formula; space group; method; states at the Fermi level per eV per atom of its element (Y 4d); states at the Fermi level per eV per atom of its element (As 4s); states at the Fermi level per eV per atom of its element (As 4p); states at the Fermi level per eV per atom of its element (P 3p); states at the Fermi level per eV per atom of its element (Se 4p)
monoclinic As₂P₃SeY₆; C2/m, #12; DFT (r2SCAN); 0.26; 0.001; 0.058; 0.047; 0.041